Calculated properties

amorphous oxide of In and Zn in the atomic ratio 1:3, Zn atom (bonded to 4 O; 3.03 Å from the defect) at an O vacancy holding one H (charge -1; as H on metal; the missing O was bonded to 1 In and 3 Zn; nearest metals Zn at 1.9 Å, Zn at 2.1 Å, Zn at 2.1 Å, In at 2.2 Å and Zn at 3.1 Å) | HSE06 on r2SCAN geometries (remark: such values missed their lab check; a learned potential made the glass; it may ionize in a larger cell; metals trap two of the electrons, and in HSE06 such forms are almost never as stable as charge +1) | quadrupole coupling C_Q of ⁶⁷Zn: 38.1 MHz
Si2H6 adsorbed on the Mo(110) surface with 2.3 preadsorbed acetylacetonate ligands per nm², 1.75 nm² cell, acac: acetylacetonate | rev-vdW-DF2 (remark: this method missed its lab check on clean surfaces; it may split as it lands; the layer has a lower arrangement that the search missed) | adsorption energy (negative if bound): -1.63 eV
Re + Tl system (two neutral atoms in free space), lowest state identified, spin-unrestricted SCF | scalar-relativistic r2SCAN | net number of unpaired spins (2.4 Å apart): 4
bixbyite O3Sc2, beryllium substituting for scandium, at the 24d position, 6 × O at ⟨d⟩ = 2.12 Å | G0W0 from r2SCAN + r2SCAN relaxation energies (remark: a charge may not be stable; the host's gap may be too narrow; the carriers probably lie mostly on the host's atoms; not converged with the cell's size; not checked against measurements) | transition level above valence band (+3/+2): 1.04 eV | transition level above valence band (+2/+1): 0.48 eV
MoP [P-6m2], Si migration by the vacancy mechanism, on P's site, paired with a vacancy of P, rich limits set by the pure elements or spontaneous vacancies, ignoring other compounds | optB86b-vdW on r2SCAN geometries (remark: the same calculation in r2SCAN missed its lab check; diffusion in real samples may be far faster) | activation energy of diffusion with equilibrium vacancies (Mo-rich): 3.69 eV | activation energy of diffusion with equilibrium vacancies (P-rich): 5.06 eV
initially clean Si(111)-(2×2) adatom–rest-atom surface after adsorption of 5.2 Br atoms per nm², reaction HBr(g) → Br(surface) + 1/2 H2(g), 1.53 nm² surface cell | rev-vdW-DF2//r2SCAN+rVV10 (remark: r2SCAN+rVV10 missed its lab check on metals; a rebuilt layer, which a real surface needn't reach) | mean reaction energy (from zero up to this coverage): -1.75 eV
amorphous HfO2 with 6.7 OH groups/nm², surface O atom (bonded to H and Hf, and to C of the adsorbate; 0.8 Å above the adsorbate-free surface's top heavy atom) beside intact adsorbed HCHO, adsorbed at an areal density of 0.84/nm² | HSE06 ΔSCF on r2SCAN+rVV10 geometries (remark: its lab check passed, but had no case like this; one small patch, and a learned potential made the glass; at best metastable, as a reacted form is lower; a bond of the surface opens) | core-level O 1s binding energy (from the vacuum level of the adsorbate-free surface, calibrated to one measured line): 538.49 eV | core-level O 1s binding-energy shift (relative to the substrate's own line): 4.14 eV
wurtzite AlN [P63mc], Ge on Al's site next to Hf on Al's site, charge +1, spin 1/2, about C1 symmetry, nucleus: N with 3 Al at 1.89 to 1.91 Å and 1 Ge at 1.92 Å, 1.92 Å from the atom with the most spin | HSE06 (remark: this charge is never the stable one) | net p spin on the atom (in its PAW sphere): 0.043 electrons
a-SiO2 on a-InGaZnO4 (model 2), Zn atom (bonded to 2 O at 1.91 to 1.93 Å and 1 N at 1.92 Å; bonded to the added N; 1.0 Å into the amorphous InGaZnO4 from the interface) at an O vacancy with 2 N in place of 2 O beside it (charge 0; 2.6 Å into the amorphous InGaZnO4 from the interface) in a stack | HSE06 ΔSCF (remark: atoms' shifts narrowly missed their lab check; one small model of the interface; includes a wider rearrangement of the stack; atoms move off their sites) | core-level Zn 2p binding-energy shift (relative to the same atom without the defect): -0.39 eV
Pt [Fm-3m], [010] step on the (100) surface, vicinal (701), 13.7 Å terraces, step height 1 ML, no reconstruction, avg. over Pt sites with CN = 8 for r_cut = 3.32 Å | PBEsol | outward displacement from the bulk site (normal to the vicinal surface): -0.09 Å | mean change in its bond lengths from the bulk: -1.0 % | centre of its occupied d states (relative to the Fermi level): -2.63 eV
CN4Si2 [Aea2], interstitial chromium | r2SCAN (remark: this charge state isn't settled) | distance from the Cr atom to its nearest neighbour, N (charge +1): 2.00 Å
Co_Ni substitution at the Σ3 (111)[1-10] STGB in CsCl-type NiAl, solute coverage 3.52 atoms/nm² | LDA + Landauer transport (remark: the same calculation in r2SCAN missed its lab check on pure metals' clean boundaries; what a magnetic solute adds depends strongly on the functional; the functionals differ on the solute's moment; may not be converged; its magnetic state is unsure) | specific resistance added to the clean boundary's: 0.101 fΩ m² | specific resistance: 0.779 fΩ m² | mean electron reflection probability: 45.8 % | Landauer conductance per area: 0.5880 ×10¹⁵ S/m²
an In vacancy near the interface of Al2O3 on In-terminated InP(001), 0.2 Å into the InP from interface 1, the upper cation-terminated (001) face of InP against Al2O3, at a site bonded to 3 O + 2 P | HSE06 (remark: one site in one model; a metastable level; not converged with the cell's size; a charge may be bound only by the small cell; this method missed its lab check) | vertical level above valence band of InP (charge -2 to -3): 1.40 eV | relaxation energy after the vertical transition (charge -2 to -3): 0.32 eV | vertical level above valence band of InP (charge -3 to -2): 0.82 eV | relaxation energy after the vertical transition (charge -3 to -2): 0.26 eV | mass-weighted displacement ΔQ between the charge states (-2/-3): 4.0 amu^½ Å
AlN2Ti [I41/amd], beryllium hopping between interstitial positions, alloy with an ordered atomic arrangement | r2SCAN | Bader charge of Be (in the lowest state): 1.65 e | magnetic moment of Be (in the lowest state): 0 μB | relaxation volume (in the lowest state): 9.2 Å³ | shortest Be-N distance (in the lowest state): 1.67 Å | shortest Be-Al distance (in the lowest state): 2.09 Å | shortest Be-Ti distance (in the lowest state): 2.10 Å
(111) face of TiN with NH filling all positions of the missing next nitrogen layer, O atom (bonded to C and Hf; accepting an H bond from N; one of 4 alike) of intact adsorbed Hf(OMe)4, adsorbed at an areal density of 1.08/nm² | PBEsol ΔSCF on r2SCAN+rVV10 geometries (remark: not checked against measurements; an idealized termination; the hole is probably overscreened in this small cell) | core-level O 1s binding-energy shift (relative to O bonded to C and Hf in gaseous Hf(OMe)4, after adding the adsorbate-free surface's work function): -3.67 eV
the gas-phase ligand exchange WHCl5 + BH3 → WH2Cl4 + BH2Cl | transition-state theory with Eckart tunneling on PW6B95-D3(BJ)//ωB97X-D3(BJ) (ωB97X-V for some structures) (remark: not checked against measurements; in ωB97M-V at 300 °C it's limited by collisions, so only an upper bound; overstated, as the saddle lies below the reactants; another path may be far faster) | log10 of the rate constant in cm³ molecule⁻¹ s⁻¹ (100 °C, high-pressure limit): -9.2 | log10 of the rate constant in cm³ molecule⁻¹ s⁻¹ (200 °C, high-pressure limit): -9.2 | log10 of the rate constant in cm³ molecule⁻¹ s⁻¹ (300 °C, high-pressure limit): -9.1 | log10 of the rate constant in cm³ molecule⁻¹ s⁻¹ (400 °C, high-pressure limit): -9.2
α-cristobalite SiO2(101) slab terminated by 4.9 single Si–OH groups per nm² of surface, etch step (*O)SiF(CH3)2 + HF(g) → *OH + SiF2(CH3)2(g) (HF breaking the last Si-O back bond), 1.63 nm² surface cell | transition-state theory on HSE06-D3(BJ)//r2SCAN+rVV10 with a ωB97M-V cluster correction (remark: r2SCAN+rVV10 missed its lab check on barriers) | log10 of the rate of crossing the barrier in s⁻¹ (from the gas at 1 Torr, per free site, 25 °C): -8.3 | log10 of the rate of crossing the barrier in s⁻¹ (from the gas at 1 Torr, per free site, 250 °C): -3.6 | log10 of the rate of crossing the barrier in s⁻¹ (from the gas at 1 Torr, per free site, 600 °C): -1.0 | log10 of the rate constant of crossing the barrier in s⁻¹ (from the adsorbed state, 25 °C): -7.8 | log10 of the rate constant of crossing the barrier in s⁻¹ (from the adsorbed state, 250 °C): 1.2 | log10 of the rate constant of crossing the barrier in s⁻¹ (from the adsorbed state, 600 °C): 6.0
*H2O + *F → *HF + *OH on Rh(100) | harmonic transition-state theory on optB88-vdW//rev-vdW-DF2 (remark: the same calculation in rev-vdW-DF2 missed its lab check on barriers; no saddle was found on the path) | log10 of the backward rate constant in s⁻¹ (300 °C, per site at unit coverages): 13.1
Ta/Li co-substituted rutile TiO2 (3 Ta and 1 Li per 16 f.u., each replacing one Ti), lowest-energy config. found, stress = 0, SG Cm, ideal rutile axes, a ≤ b | LDA (remark: not checked against measurements; the rutile cell can't hold a distortion that may lower it; functionals disagree on how polar it is; the cell is polar, so this may be a frozen ferroelectric's response; undoped rutile TiO2 comes out much too soft; includes local shifts around the defects) | ionic polarization from formal charges: 1.9 μC/cm²
Te-doped AlAs (F-43m, 6.25% of As sites substituted, 1.4×10²¹ cm⁻³), neutral dopants arranged periodically, fixed undoped r2SCAN cell, without spin-orbit interaction | r2SCAN (remark: not checked against measurements) | band velocity relative to the undoped band's (corrected for the array's band folding, at the Fermi surface): 1.01 | spectral weight kept by the unfolded band (at the Fermi surface): 97 % | share of the band on Te (at the Fermi surface): 4.8 % | share of the band on the replaced atom before doping (at the Fermi surface): 2.2 %
Pd-for-Zr substitution in amorphous Ru50Zr50, averaged over sites | PBEsol on r2SCAN geometries (remark: not checked against measurements; a learned potential made the glass; only 1 site gave a value; sites were chosen for an easy hop of the host's atom) | binding energy to a neighbouring Zr vacancy (positive if they attract): 0.04 eV
near-interface Si vacancy bearing 3 H atoms in the HfO2/Si(001) stack, 3.1 Å deep in Si, interface 1, top HfO2/Si(001) interface | r2SCAN (remark: one site in one model; this method missed its lab check) | Si-H bond length (charge state 0): 1.485 Å | harmonic Si-H stretch wavenumber (charge state 0): 2211 cm-1 | anharmonic Si-H stretch wavenumber (charge state 0): 2138 cm-1 | harmonic Si-D stretch wavenumber (charge state 0): 1591 cm-1 | anharmonic Si-D stretch wavenumber (charge state 0): 1553 cm-1
hydroxylated α-Al2O3(0001) with 15.3 bridging OH per nm², reaction O-H* + AlMeCl2 → O-AlCl2* + CH4 (first ligand exchange), 1.37 nm² supercell | r2SCAN+rVV10 | highest occupied level of the slab (before the step, relative to vacuum): -5.57 eV | lowest unoccupied level of the slab (before the step, relative to vacuum): -0.59 eV | change in the cell's outward dipole (at the transition state, from the surface before the step): -1.19 e Å
Ta [Im-3m], random substitution of tantalum by niobium, c = 12.0/100 per lattice site | LDA on PBEsol geometries | density of states at the Fermi level: 1.3 states/(eV atom)
rutile GeO2, interstitial palladium | HSE06 (remark: a lower state may be missing; less sure for a partly filled d or f shell; the host's gap may be too narrow; this method missed its lab check) | transition level above valence band (+1/0): 3.07 eV | transition level below conduction band (+1/0): 0.71 eV
Y-doped, O-deficient tetragonal Hf0.75Zr0.25O2 (P42/nmc) with Y on 12.5% of cation sites and compensating vacancies on 3.12% of O sites, cell and ions relaxed to zero stress, single Hf21Zr7Y4O62 SQS cell | PBEsol (remark: not checked against measurements) | calculated band gap (counting any defect levels): 4.16 eV
gas-phase reaction SiCl(OH)3 + H2O → Si(OH)4 + HCl | ωB97M-V//ωB97X-D3(BJ) | Eckart tunneling factor at the highest transition state (100 °C): 1 | Eckart tunneling factor at the highest transition state (200 °C): 1 | Eckart tunneling factor at the highest transition state (300 °C): 1 | Eckart tunneling factor at the highest transition state (400 °C): 1
orthorhombic Sb2Se3 [Pnma], Bi on Se's site, on the 4c site with 3 Sb neighbours at a mean 2.87 Å | r2SCAN+rVV10 with HSE06 band edges (remark: a lower state may be missing; a further charge may be stable; this method missed its lab check) | highest stable charge: 1 e
the reaction HCOOH* → CHOH* + O* on Ru(0001) precovered with 1.3 (Cp) per nm², 1.59 nm² cell | harmonic transition-state theory on RPBE//rev-vdW-DF2 (remark: an adsorbed state may be short-lived) | log10 of the backward rate constant in s⁻¹ (300 °C, per site at unit coverages): 3.4
amorphous oxide of Ga and Zn in the atomic ratio 2:1, O atom (neighbours Ga at 1.87 Å (which has 3 O), Ga at 1.88 Å (5 O), Ga at 1.98 Å (5 O); 3.06 Å from the defect) at an O vacancy (charge 0; the missing O was bonded to 3 Ga; nearest metals Ga at 1.4 Å, Ga at 1.6 Å, Ga at 2.0 Å, Zn at 3.4 Å and Ga at 3.5 Å) | r2SCAN with half a core hole (remark: such values missed their lab check; a learned potential made the glass) | shift of the onset of the O K-edge absorption (relative to the same atom without the defect): -1.41 eV | shift of the centroid of the O K-edge absorption (relative to the same atom without the defect): -0.03 eV
amorphous In-Ga oxide (In:Ga = 2:1), In atom (neighbours O at 2.02, 2.03, 2.10 and 2.10 Å; nearest metal Ga at 3.14 Å; 2.27 Å from the defect) at an O vacancy (charge +2; the missing O was bonded to 3 In and 1 Ga; nearest metals In at 2.3 Å, Ga at 2.4 Å, In at 2.5 Å, In at 3.2 Å and Ga at 3.5 Å) | r2SCAN (remark: such values missed their lab check, which had only other elements; a learned potential made the glass) | quadrupole coupling C_Q of ¹¹⁵In: 325 MHz | field-gradient asymmetry η: 0.46
β-CSi, boron-boron pair (B_Si–B_C), 3C, q = +1, S = 1/2, approx. Cs point group | DD-PBE0 on HSE06 geometries (remark: probably depends on the cell's size) | net spin on all the B atoms: 0.25 electrons | net spin on all the C atoms: 0.59 electrons | net spin on all the Si atoms: 0.16 electrons